Calculated properties

Compound  Case  Functional  Remark  Result
three-coordinated Si defect (2 × N, 1 × O neighbors) near the interface of Si(001) with Si4O5N2  1.9 Å into the amorphous Si4O5N2 from interface 1, total charge 0, reaction: Si-F + H2O → Si-OH + HF  hybrid DFT (HSE06)  one path at one site in one model; not checked against measurements  initial-state energy relative to the isolated neutral passivated site and gas-phase H2O -0.28 eV; relative energy of the transition structure (zero: neutral passivated defect alone + gaseous H2O) 1.73 eV; energy of the final state with respect to the neutral passivated site alone and a free H2O molecule 0.01 eV
SiO2 on Si0.5Ge0.5(001) strained to Si  Si dangling bond (backed by two Si and one Ge, a centre of the Pb family) near the interface, 0.9 Å into the Si0.5Ge0.5 from interface 1, total charge 0, reaction: Si-F + H2O → Si-OH + HF  HISS  one path at one site in one model; the reactants have a lower arrangement; not checked against measurements  initial-state energy relative to the isolated neutral passivated site and gas-phase H2O 0.16 eV